* a single Sb adatom on Mo(211): transition-state theory on PBEsol with r²SCAN+rVV10's prefactor (remark: the same calculation in r2SCAN+rVV10 missed its lab check on barriers) rate constant k_hop(25 °C) per path, easiest direction 8200 s⁻¹, rate constant k_hop(100 °C) per path, easiest direction 390000 s⁻¹, rate constant k_hop(250 °C) per path, easiest direction 3.1e+07 s⁻¹, rate constant k_hop(400 °C) per path, easiest direction 3.6e+08 s⁻¹
* one Au adatom on strained Ti(0001) (εxx = εyy = +3%): transition-state theory on RPBE with PBEsol's prefactor (remark: not checked against measurements) rate constant k_hop(25 °C) per path, easiest direction 2.1e+10 s⁻¹, rate constant k_hop(100 °C) per path, easiest direction 5e+10 s⁻¹
* one Mo adatom on pseudomorphic 2 ML Mo/Ru(0001): transition-state theory on PBEsol (remark: not checked against measurements; the adatom is partly embedded, or the surface buckles under it; probably depends on the cell's size; the added element's arrangement is assumed; the prefactor is assumed, and may be tenfold off) rate constant k_hop(25 °C) per path, easiest direction 7e+06 s⁻¹, rate constant k_hop(100 °C) per path, easiest direction 1.4e+08 s⁻¹, rate constant k_hop(250 °C) per path, easiest direction 4.4e+09 s⁻¹, rate constant k_hop(400 °C) per path, easiest direction 3.2e+10 s⁻¹
* isolated Cu_ad on Pt(111) with a 1/4 ML I adlayer: transition-state theory on r²SCAN+rVV10 (remark: not checked against measurements; the program warned about an electronic state; the slab's magnetism may be an artefact; the added element's arrangement is assumed; the prefactor is assumed, and may be tenfold off) rate constant k_hop(25 °C) per path, easiest direction 2.3e+06 s⁻¹, rate constant k_hop(100 °C) per path, easiest direction 5.6e+07 s⁻¹, rate constant k_hop(250 °C) per path, easiest direction 2.3e+09 s⁻¹, rate constant k_hop(400 °C) per path, easiest direction 2e+10 s⁻¹
* one Al adatom on strained Ta(110) (εxx = εyy = +3%): transition-state theory on r²SCAN+rVV10 (remark: not checked against measurements) rate constant k_hop(25 °C) per path, easiest direction 8400 s⁻¹, rate constant k_hop(100 °C) per path, easiest direction 490000 s⁻¹, rate constant k_hop(250 °C) per path, easiest direction 5e+07 s⁻¹, rate constant k_hop(400 °C) per path, easiest direction 6.6e+08 s⁻¹
* a single Co adatom on Cu(111) with Zr in a quarter of its top layer: transition-state theory on r²SCAN+rVV10 (remark: not checked against measurements; the adatom is metastable, as it's lower once it enters or rearranges the surface; a lower route may have been missed; functionals disagree on its spin; the added element's arrangement is assumed) rate constant k_hop(25 °C) per path, easiest direction 2600 s⁻¹, rate constant k_hop(100 °C) per path, easiest direction 180000 s⁻¹, rate constant k_hop(250 °C) per path, easiest direction 2.4e+07 s⁻¹, rate constant k_hop(400 °C) per path, easiest direction 3.6e+08 s⁻¹
* Bi/Rh(100) (single adatom): transition-state theory on PBEsol with r²SCAN+rVV10's prefactor (remark: the same calculation in r2SCAN+rVV10 missed its lab check on barriers) rate constant k_hop(25 °C) per path, easiest direction 0.0011 s⁻¹, rate constant k_hop(100 °C) per path, easiest direction 1.2 s⁻¹, rate constant k_hop(250 °C) per path, easiest direction 3800 s⁻¹, rate constant k_hop(400 °C) per path, easiest direction 330000 s⁻¹